First-principles data

formula  space group  case  theory  remark  result
rutile SnO2  P42/mnm  Mg substituting for Sn, 1 in 8  MVS  -  total magnetic moment per cell 1.969 μ_B; max. atomic spin moment m$_s$ 0.238 μ_B
In$_2$Al$_6$AsSb$_7$  P3m1  $\mathrm{Ge_{In}}$ (next to 3 As and 1 Sb), site fraction 1/6  HSE  doubtful: it includes the strain energy of another functional's geometry  substitution energy 1.54 eV
LiNbO3-type MgTiO$_3$  R3c  -  HSE  -  electron effective mass 1.70 m0
ZrIrP  Pnma  (100) face, 16.2 Å thin film  r²SCAN  -  computed energy band gap 0.00 eV
BaSr$_3$Pd  I4mm  (100) face, 6.0 Å thin film  HSE  doubtful: it includes the strain energy of another functional's geometry  γ$_{surf}$ 0.35 J/m2
SnPt$_2$SSe$_5$  P3m1  neutral $\mathrm{Se_{Pt}}$ (next to 6 Se), 36-atom cell, chemical potentials of the pure elements  rev-vdW-DF2  doubtful: it includes the strain energy of another functional's geometry  formation energy E$_f$ 1.43 eV
La$_3$AuZn$_2$  P4/mmm  (110) face, 5.3 Å thin film  r²SCAN+SOC  -  work function φ 2.80 eV
Cd4SSe2Te  I-42m  (100) surface, 6.1 Å film  HSE  -  γ$_{surf}$ 0.35 J/m2
HfTiRh6  P4/mmm  neutral Ti-on-Hf antisite, 32-atom cell, from the pure elements  r²SCAN+rVV10+SOC  -  formation energy E$_f$ 0.45 eV
EuAg4In8  C2/m  neutral In vacancy (site 3 of 4), 26-atom cell  GGA-PBEsol  -  D(E) averaged from about 0.4 eV below to about 0.4 eV above E$_F$ 0.669 states/eV per atom; spin polarization near the Fermi level 47.12 %; total magnetic moment per cell 13.92 μ_B; max. atomic spin moment m$_s$ 6.872 μ_B
ZrPd2  I4/mmm  -  vdW-DF-C09  -  D(E) averaged from about 0.4 eV below to about 0.4 eV above E$_F$ 0.556 states/eV per atom
Zn3BPO7  Cm  Fe substituting for Zn (site 1 of 3), 1 in 12  HSE  -  computed E$_{gap}$ (HOMO-LUMO) 3.251 eV; total magnetic moment per cell 4 μ_B; max. atomic spin moment m$_s$ 3.560 μ_B
Ag4HgGe2S7  Cc  Mn substituting for Ag (site 2 of 4), 1 in 8  r²SCAN  -  substitution energy -0.89 eV
Pt$_3$TeSe$_3$S$_2$  Cm  -  r²SCAN+D3(BJ)  -  average volume per atom 21.2 Å³/atom
LuSn$_2$  -  thin (001)-oriented layer, ~8 Å thick, outermost Lu replaced by Dy  GGA-PBEsol  -  work function φ 3.71 eV
NaZr$_2$AsTe$_2$  R$\bar{3}$m  -  r²SCAN  -  D(E) averaged from about 0.2 eV below to about 0.2 eV above E$_F$ 0.290 states/eV per atom
Ta5NbW3Ru3  Pm  neutral Ru vacancy (site 1 of 3), 24-atom cell, from the pure elements  r²SCAN  -  formation energy E$_f$ 3.27 eV
VPt$_4$  I4/m  (110) face, 8.7 Å thin film  AM05  -  work function φ 4.76 eV
Hf$_4$NbC$_4$  I4/m  vanadium substituting for niobium, site fraction 1/4  optPBE-vdW  doubtful: it includes the strain energy of another functional's geometry  substitution energy 0.59 eV
CoPtCuAl5  -  (110) film, about 8 Å thick, with In for the outermost Al  MS-PBEl  -  work function φ 4.19 eV
Li$_2$Ba$_2$SbBi  P$\bar{6}$m2  $\mathrm{Se_{Bi}}$, site fraction 1/4  HSE  -  substitution energy -0.79 eV
CdSnPAs  P1  $\mathrm{Se_{P}}$, site fraction 1/10  r²SCAN+SOC  doubtful: it includes the strain energy of another functional's geometry  substitution energy 0.03 eV
Ca4RhAg3  R-3m  -  HSE  -  computed energy band gap 0.00 eV
CaSc$_2$O$_4$  I4$_1$/amd  $\mathrm{S_{O}}$, site fraction 1/16  PBE0  -  computed largest energy gap near the Fermi level 5.299 eV; computed E$_{gap}$ (HOMO-LUMO) 5.299 eV
Pt$_5$InBi  P4/mmm  $\mathrm{Sb_{Bi}}$, site fraction 1/4  HSE  -  substitution energy -0.97 eV
KAl$_2$NbO$_6$  C2/c  (001) face, 11.3 Å thin film  HISS+SOC  -  ionization energy 7.43 eV
KCaClBr2  Cmcm  (110) surface, 12.1 Å film  HISS+SOC  doubtful: it includes the strain energy of another functional's geometry  γ$_{surf}$ 0.29 J/m2
Ga$_3$B$_5$N$_7$As  R3m  -  r²SCAN+D3(BJ)  -  length of lattice vector a 2.737 Å; lattice parameter c 65.71 Å
Mg2NiIn8  P4/mmm  neutral B interstitial, 33-atom cell, from the pure elements  HSE  doubtful: it includes the strain energy of another functional's geometry  formation energy E$_f$ 2.09 eV
Sn$_2$Ge$_2$STe$_3$  Pm  -  r²SCAN+rVV10  -  average volume per atom 28.4 Å³/atom
Sn4Sb3Te  Cmmm  neutral Sb vacancy (site 1 of 2), 32-atom cell  HSE  -  D(E) averaged from about 0.4 eV below to about 0.4 eV above E$_F$ 0.414 states/eV per atom
PdNi$_5$PtGe$_4$  P3m1  neutral $\mathrm{Pt_{Ge}}$ (7-fold site), 33-atom simulation cell  GGA-PBEsol  -  D(E) averaged from about 0.4 eV below to about 0.4 eV above E$_F$ 0.606 states/eV per atom